{"compound": "intermetallic NbAuAl", "space_group": "Cmcm", "method": "hybrid DFT (HSE06)", "theoretical band gap [eV]": 0.00}
{"compound": "HfPdAuIn", "space_group": "Imm2", "method": "PET-OMAD-S (machine-learned potential)", "cell volume per atom [Å³/atom]": 17.9}